DFT results

## vacuum-separated ZrO$_{2}$ (111) slab containing 3 cation layers and constructed from the monoclinic structure (space group P21/c), with 4 adsorbed H$_{2}$O per face in a 49 Å² surface unit cell
PBEsol on r2SCAN+rVV10 geometries results
remark: the same calculation in r2SCAN+rVV10 missed its lab check
surface formation energy (mean of both faces, relative to the crystal and free H2O at 0 K): -0.23 J/m²
E$_{ads}$ per H$_{2}$O on the clean slab (negative if exothermic): -1.157 eV

## free-standing (001) slab of tetragonal (P42/nmc) HfO$_{2}$ with 8 cation layers, indices for (a, b, c) = (3.6, 3.6, 5.2) Å, 2 H$_{2}$O(ads) per 25 Å² on each side
PBEsol on r2SCAN+rVV10 geometries results
remark: the same calculation in r2SCAN+rVV10 missed its lab check; it may have no barrier to the lower form; only metastable
surface formation energy (mean of both faces, relative to the crystal and free H2O at 0 K): 0.08 J/m²
E$_{ads}$ per H$_{2}$O on the clean slab (negative if exothermic): -1.082 eV